With SCAN, we obtain for ordered BaPbHf0.5Zr1.5O6 in P-4m2, #115 (remark: doubtful: it includes the strain energy of another functional's geometry) a formation energy referenced to the Fm-3m phases of BaPbHf2O6 and BaPbZr2O6 of 0.016 meV per atom.
Calculations on ZrHfPbBaO6 in F-43m, #216 with LDA (remark: doubtful: it includes the strain energy of another functional's geometry) yield a formation energy referenced to the Fm-3m phases of BaPbHf2O6 and BaPbZr2O6 of -0.123 meV per atom.